We ran MACE-MPA-0 (machine-learned potential) on hafnium silicate (P21) ((001) biaxial strain, ε_∥ = -3%, ε_⊥ = 0) and found that its E(ε) − E(0) is 1.809 meV per atom and its mean biaxial stress (tension positive) is -0.681 GPa.
When Nb1 S7 Se1 W3 (Pm) (-1% (001) biaxial strain) is calculated with PBE+D3(BJ), the E(ε) − E(0) is 3.161 meV per atom and the mean biaxial stress (tension positive) is -2.808 GPa.